First-principles data

low-cristobalite SiO2 (101) facet terminated by single silanols at 4.9/nm², surface O atom (bonded to Si, and to Cu of the adsorbate; 0.2 Å below the adsorbate-free surface's top heavy atom) beside the adsorbed product of the step O-H* + Cu(acac)2 → O-Cu(acac)* + Hacac, coverage 0.61 per nm²; r²SCAN+rVV10 (remark: the product may have lower forms); O–Si bond length 1.59 Å; bond length between surface O and adsorbate Cu 1.79 Å
Ga7AlAs8 (F-43m, no. 216), substitutional Pt impurity at the Al site, an ordered alloy, in the growth that favours it most, with chemical potentials relative to the elements of -1.24 eV for Pt and -0.98 eV for Al; r²SCAN with HSE06 band edges (remark: the defect may not keep this charge in a larger cell; not checked against measurements); charge-state -3 formation energy (E_F at the VB maximum) 6.43 eV
OH/H-terminated Si(100)-(2×1) (one of each per dimer, all OH on the same side of the dimer row), reaction O-H* + Si2Cl6 → O-Si(SiCl3)Cl2* + HCl (first ligand exchange; SiCl3 = trichlorosilyl), 1.18 nm² cell; HSE06-D3(BJ)//r²SCAN+rVV10 (remark: r2SCAN+rVV10 missed its lab check on barriers; a higher saddle may lie on the way; a lower path may exist); E_a (from the adsorbed state) 0.50 eV; E_TS relative to the separated reactants -0.24 eV; activation barrier for the reverse reaction, starting from the adsorbed products 0.68 eV; overall ΔE‡ including the desorption step (greatest rise from any state to any that follows it) 0.50 eV
bare rutile TiO2(110), ordered monolayer of the carboxylic acid C11H5F17O2 (R-COOH → RCOO* + H*, R = 1H,1H,2H,2H-perfluorodecyl, H* on a surface anion), 2.61 molecules per nm², 1 per cell; BEEF-vdW on rev-vdW-DF2 geometries (remark: not checked against measurements; sensitive to the slab's thickness); ΔE_rxn per molecule (vs uncoated surface + gas, negative if favourable) -2.11 eV
pristine tungsten (110) substrate, Cl atom (bonded to 3 W of the surface; one of 4 alike) of reacted SnCl4 (split into Sn (on W) and 4 × Cl (on W)), coverage 0.88 per nm²; RPBE ΔSCF on r²SCAN+rVV10 geometries (remark: its lab check passed, but had no case like this; other products may be lower); Cl 2p3/2 core-level binding energy relative to E_F (calibrated against one experimental peak) 199.61 eV
Mg-doped wurtzite ZnS with Mg on 33.3% of cation sites, stress-free, one quasi-random Zn32Mg16S48 cell, single domain; PBEsol (remark: not checked against measurements); piezoelectric coefficient d33 5.0 pm/V; piezoelectric coefficient d31 -2.7 pm/V; piezoelectric coefficient d15 -6.5 pm/V; substrate-clamped piezoelectric response d33,f along c 2.97 pm/V
c-In2O3, defect pair of a substitutional Mo impurity at the In site and an interstitial F atom, charge 0, spin 1, on the In site with 6 O at a mean 2.19 Å, about C1 symmetry, nucleus: In with 6 O at 2.17 to 2.22 Å, 3.39 Å from the atom with the most spin; HSE06 (remark: the isotropic part lacks core polarization); A_iso(¹¹⁵In) 106 MHz; ¹¹⁵In dipolar hyperfine coupling T (A∥ = A_iso + 2T) 1.53 MHz
a single Al adatom on bare monoclinic ZrO2(-111); r²SCAN+rVV10 (remark: this method missed its lab check on metal adatoms); adsorption energy relative to the free atom (negative = bound) -2.580 eV
surface reaction SiH4* → SiH3* + H* on silicon-terminated CoSi2(111) precovered with 6.3 CH2CHCH2/nm², 1.12 nm² cell; rev-vdW-DF2 (remark: this method missed its lab check on clean surfaces' barriers; the barrier may be too high, as the path starts above the reactants' lowest state; the surface itself rearranges; the layer rearranges into a higher form than its reference, and a lower one may exist; the search may have missed a lower arrangement of the layer; the barrier may be too low, as DFT didn't follow the whole path); transition-state energy referenced to the vapor-phase reactant 2.07 eV
Sn adsorbed on free-standing monolayer 1T-HfS2; HSE06 (remark: the spin is unsure; such sites, shapes and spins missed their lab check); spin magnetic moment per supercell, charge state 0 2 μB; spin magnetic moment per supercell, charge state -1 3 μB
NbSi2 (P6222), H migration by the interstitial mechanism, at the highest saddle for diffusion in three dimensions, H next to 3 Si and 1 Nb; r2SCAN; energy ħω of the lower of the two H modes transverse to the diffusion path (frozen lattice) 127 meV; energy ħω of the higher of the two H modes transverse to the diffusion path (frozen lattice) 201 meV
NO* on Al-terminated D0₂₃ (tI16) ZrAl3(110); detailed balance with unit sticking on RPBE//rev-vdW-DF2 (remark: the same calculation in rev-vdW-DF2 missed its lab check on binding energies; some starts fell apart, so it may be short-lived); log10 of the rate constant for desorption in s⁻¹ at 200 °C -6.0; log10 of the rate constant for desorption in s⁻¹ at 300 °C -2.0; log10 of the rate constant for desorption in s⁻¹ at 400 °C 0.9
pristine NiAl (110) facet, Pt atom (in a molecule with no bond to the surface; bonded to 8 C) of intact adsorbed Pt(MeCp)Me3, coverage 1.08 per nm²; r²SCAN ΔSCF on r²SCAN+rVV10 geometries (remark: not checked against measurements; less sure for a transition metal in a compound); initial-state part of the Pt 4f7/2 shift (relative to Pt bonded to 8 C in gaseous Pt(MeCp)Me3, after adding the adsorbate-free surface's work function) 0.70 eV
a-In-Zn-O (cation ratio In:Zn = 1:5), O atom (neighbours Zn at 1.89 Å (which has 4 O), Zn at 1.95 Å (4 O), Zn at 1.98 Å (4 O), Zn at 2.05 Å (4 O); 3.9 Å from the defect) at an O vacancy (charge +2; the missing O was bonded to 2 In and 2 Zn; nearest metals In at 2.2 Å, Zn at 2.2 Å, In at 2.4 Å, Zn at 2.5 Å and Zn at 3.2 Å); r²SCAN with a full core hole (remark: such values missed their lab check; a learned potential made the glass; the structure isn't a minimum in HSE06); E_onset(with defect) − E_onset(without defect) for the same atom's O K-edge absorption 0.39 eV; O K-edge XAS centroid shift vs. the same atom in the defect-free structure -0.01 eV
oxidative attack of H2O2 on the Si–Ge bond of the Si(OH)2F–GeH3 cluster model of SiGe in water, 3 further explicit waters, etchant at 1 mol/L, multistep oxidation; r²SCAN-D4/SMD//B3LYP-D4 (remark: this method missed its lab check; the change with temperature is unreliable; ωB97M-V's barriers for Ge and SiGe are far above those from measured etch rates); log10 of the reaction rate per bond in 1/s from the Eyring equation at 80 °C with 1 M etchant 5.2
zincblende GaAs (F-43m, no. 216), defect pair of an As-on-Ga antisite and a substitutional Si impurity at the Ga site, charge +1, Cs symmetry, local vibrational mode: the 2nd highest of 3; HSE06 at r²SCAN's lattice (remark: the cell may be too small); harmonic frequency calculated in the 64-atom host supercell with one k-point 392 cm-1